Simulation summary

1. amorphous Ga-Zn oxide (Ga:Zn = 2:1), Ga atom (bonded to 4 O at 1.83 to 1.89 Å) (the 3rd highest in coupling of 3 such), defect-free, quenched sample 7: HSE06 on r2SCAN geometries (remark: such values missed their lab check; a learned potential made the glass) C_Q (e²qQ/h) of ⁷¹Ga -10.3 MHz